- second transition state in the aqueous cleavage of the Si-O bond of SiF3-OAl(OH)2(H2O) (a cluster model of a silicate of Al) by acid hydrolysis with H3O⁺, 3 further explicit waters, etchant at 1 mol/L, associative path; at this point: 2 H transfers: B3LYP-D4/C-PCM Si–O(leaving group) distance 1.656 Å, imaginary frequency magnitude 566 1/cm
- TS2 structure on the Si–O cleavage pathway of Si(OH)$_{3}$-OSi(OH)$_{3}$ (a molecular model of SiO$_{2}$) reacting with H$_{3}$PO$_{4}$ in water, 6 further explicit waters, etchant at 1 mol/L, associative path; at this point: Si-O breaks and H transfer: B3LYP-D4/C-PCM Si–O(leaving group) distance 1.945 Å, imaginary frequency magnitude 685 1/cm
- second transition state in the aqueous cleavage of the Si-O bond of Si(OH)2-O in the ring Si(OH)2O(SiH2O)3 (a cluster model of SiO2) by HF with HCl, 3 further explicit waters, etchant at 1 mol/L, its parts already together, associative path; at this point: H transfer: B3LYP-D4/C-PCM Si–O(leaving group) distance 1.859 Å, imaginary frequency magnitude 469 1/cm
- second transition state in the aqueous cleavage of the Si-O bond of Si-OH at a corner of the cage Si4O6, whose other corners bear H (a cluster model of SiO2) by OH⁻, 3 further explicit waters, etchant at 1 mol/L, associative path; at this point: Si-O forms and 2 H transfers: B3LYP-D4/C-PCM Si–O(leaving group) distance 1.838 Å, imaginary frequency magnitude 1147 1/cm, d(Si–O) of the forming bond 1.897 Å, angle between the forming bond and the leaving-group bond 89 degrees
- aqueous-phase SiH$_{2}$(GeH$_{3}$)-OH, starting species, no attack yet on the dash-marked bond: B3LYP-D4/C-PCM Si–O(leaving group) distance 1.669 Å
- the second intermediate in the aqueous cleavage of the Si-O bond of Si(OSiH3)2F-OSiH3 (a cluster model of SiO2) by NH2OH (by its O), 3 further explicit waters, etchant at 1 mol/L, associative path; at this point: adduct: B3LYP-D4/C-PCM Si–O(leaving group) distance 1.912 Å
- first transition state (TS1) for aqueous Si-O scission in the SiO$_{2}$ model cluster Si(OH)$_{3}$-OSi(OSiH$_{3}$)$_{3}$ by HF in the presence of H$_{3}$O⁺, 3 further explicit waters, etchant at 1 mol/L, its parts already together, associative path; at this point: Si-F forms and H transfer: B3LYP-D4/C-PCM Si–O(leaving group) distance 1.635 Å, imaginary frequency magnitude 191 1/cm, d(Si–F) of the forming bond 2.123 Å, angle between the forming bond and the leaving-group bond 82 degrees
- first transition state in the aqueous cleavage of the Si-O bond of Si(OH)-O at a corner of the cube Si8O12, whose other corners bear H (a cluster model of SiO2) by HF with H3O⁺, 3 further explicit waters, etchant at 1 mol/L, its parts already together, associative path; at this point: Si-F forms and H transfer: B3LYP-D4/C-PCM Si–O(leaving group) distance 1.628 Å, imaginary frequency magnitude 255 1/cm, d(Si–F) of the forming bond 2.148 Å, angle between the forming bond and the leaving-group bond 81 degrees